Simulation summary

According to PBE0-D3(BJ)/SMD//B3LYP-D4, the transformation of SiH2(CH3)(SiH2OH) plus H2O2 into SiH2(CH3)(OSiH2OH) plus H2O under aqueous conditions (1 M undissociated species in pure water, implicit solvent only) (remark: checked against only a few measurements) has a reaction free energy at 25 °C of -522.7 kJ/mol.
According to DLPNO-CCSD(T)/CBS//B3LYP-D4 plus ωB97M-V/SMD solvation, the aqueous reaction H2O + In(OH)2(OIn(OH)2(H2O))(H2O) → In(OH)3(H2O) + In(OH)3(H2O) (1 M undissociated species in pure water, implicit solvent only) (remark: checked against only a few measurements) has a reaction free energy at 25 °C of 29.2 kJ/mol.
At the ωB97M-V/SMD//B3LYP-D4 level, the transformation of H2O plus SiH2(OH)(GeH3) into SiH2(OH)2 plus GeH4 under aqueous conditions (1 M undissociated species in pure water, implicit solvent only) (remark: checked against only a few measurements) shows a reaction free energy at 25 °C of -102.4 kJ/mol and an electronic energy difference ΔEel (products minus reactants) of -87.8 kJ/mol.
At the DLPNO-CCSD(T)/CBS//B3LYP-D4 plus ωB97M-V/SMD solvation level, the step [Si(O)(OH)2(OSiH3)]⁻ + HF → [Si(O)F(OH)2]⁻ + SiH3(OH) in aqueous medium (1 M undissociated species in pure water, implicit solvent only) (remark: checked against only a few measurements; the continuum hydrates HF too weakly; continuum solvation is poor at so high a charge) shows a reaction free energy at 25 °C of -41.4 kJ/mol.
According to r2SCAN-D4/SMD//B3LYP-D4, the aqueous reaction Si(NH2)3(N(SiH3)2) + H2SO4 → Si(NH2)3(OS(O)2(OH)) + SiH3(NHSiH3) (1 M undissociated species in pure water, implicit solvent only) (remark: checked against only a few measurements) has a reaction free energy at 25 °C of -122.5 kJ/mol.
At the PBE0-D3(BJ)/SMD//B3LYP-D4 level, the transformation of HOCl plus Ge(OH)2(SiH3)2 into HCl plus Ge(OH)2(SiH3)(OSiH3) under aqueous conditions (1 M undissociated species in pure water, implicit solvent only) (remark: checked against only a few measurements) shows a reaction free energy at 25 °C of -351.3 kJ/mol.
According to LC-ωPBE-D3(BJ)/SMD//B3LYP-D4, the solution reaction H2O2 + Si(OH)3(OSiF(OH)2) → SiF(OH)2(OOH) + Si(OH)4 (solvent: water) (1 M undissociated species in pure water, implicit solvent only) (remark: checked against only a few measurements) has a reaction free energy at 25 °C of 36.5 kJ/mol.
According to ωB97M-V/SMD//B3LYP-D4, the transformation of H2O plus Ge(OH)(GeH3)2(SiH3) into GeH4 plus Ge(OH)2(GeH3)(SiH3) under aqueous conditions (1 M undissociated species in pure water, implicit solvent only) (remark: checked against only a few measurements) has a reaction free energy at 25 °C of -11.8 kJ/mol and an electronic energy difference ΔEel (products minus reactants) of 7.2 kJ/mol.
At the ωB97M-V/SMD//B3LYP-D4 level, the transformation of H2O plus SiH2(OH)(SiH2PH2) into SiH2(OH)2 plus SiH3(PH2) under aqueous conditions (1 M undissociated species in pure water, implicit solvent only) (remark: checked against only a few measurements) shows a reaction free energy at 25 °C of -115.6 kJ/mol and an electronic energy difference ΔEel (products minus reactants) of -99.0 kJ/mol.
According to ωB97M-V/C-PCM//B3LYP-D4, the transformation of H2O2 plus GeH2F(GeH3) into H2O plus GeH2F(OGeH3) under aqueous conditions (1 M undissociated species in pure water, implicit solvent only) (remark: checked against only a few measurements) has a reaction free energy at 25 °C of -363.5 kJ/mol.
According to LC-ωPBE-D3(BJ)/SMD//B3LYP-D4, the aqueous reaction HF + [Si(OH)3(OAl(OH)3)]⁻ → Si(OH)4 + [AlF(OH)3]⁻ (1 M undissociated species in pure water, implicit solvent only) (remark: checked against only a few measurements; the continuum hydrates HF too weakly; continuum solvation is poor at so high a charge) has a reaction free energy at 25 °C of -41.2 kJ/mol.
According to PBE0-D3(BJ)/SMD//B3LYP-D4, the aqueous conversion of Si(NH2)4 and H2SO4 into NH3 and Si(NH2)3(OS(O)2(OH)) (1 M undissociated species in pure water, implicit solvent only) (remark: checked against only a few measurements) has a reaction free energy at 25 °C of -130.3 kJ/mol.